Within transition-state theory on r2SCAN+rVV10, the reaction Ge-Se + HCl → Ge-Cl + H-Se of one molecule with one Ge-Se bond in amorphous GeSe (at one 2.43 Å bond picked as typical, with the attacked Ge bonded to 2 Se and 1 Ge, and the leaving Se to 2 Ge at an angle of 104° to the bond) (remark: not checked against measurements; a learned potential made the glass; may be several orders of magnitude too high; the attacked bond doesn't fully break; no tunnelling or back reaction) is found to have a log10 of the rate constant in s⁻¹ (once the molecule is beside the bond, 25 °C) of 3.0 and a log10 of the rate per bond in s⁻¹ (in equilibrium with the gas at 1 bar, 25 °C) of -9.6.
Within BEEF-vdW + harmonic transition-state theory on rescaled rev-vdW-DF2 geometries and vibrations, Cl out-diffusion at the Al-terminated (110) face of γ-TiAl (indices of the four-atom cell, 1.5 Cl atoms/nm², from its most stable site 2.15 to 5 Å deep to that up to 2.15 Å deep) (remark: not checked against measurements; metastable, as a structure with a displaced host atom lies lower; the saddle leads to a state with a displaced host atom) is found to have a log10 of the rate constant in s⁻¹ (200 °C) of -2.3, a log10 of the rate constant in s⁻¹ (300 °C) of 0.4 and a log10 of the rate constant in s⁻¹ (400 °C) of 2.3.